| compound | space group | method | result |
|---|---|---|---|
| Ba4GeP4 | P42/nmc | r2SCAN+rVV10 | n(Ba 5p) per atom summed over filled states 6.0; VBM-referenced center of mass of the occupied Ba 5p partial DOS -13.10 eV; n(Ge 4s) per atom summed over filled states 1.3; VBM-referenced center of mass of the occupied Ge 4s partial DOS -9.45 eV; n(Ge 4p) per atom summed over filled states 2.6; n(P 3p) per atom summed over filled states 4.6 |
| L10 AuPd | P4/mmm | r2SCAN meta-GGA | n(Pd 4d) per atom summed over filled states 9.4; palladium 4d band centre (filled states only, Fermi level at zero) -2.02 eV; n(Au 5d) per atom summed over filled states 9.7; gold 5d band centre (filled states only, Fermi level at zero) -3.98 eV |